Simulation summary

| Crystal | Symmetry | Theory | Energy separation ΔE to the next valence band [eV] |
|---|---|---|---|
| yttrium scandium indium oxide (YScIn₂O₆) | R3 | r²SCAN | 0.00 |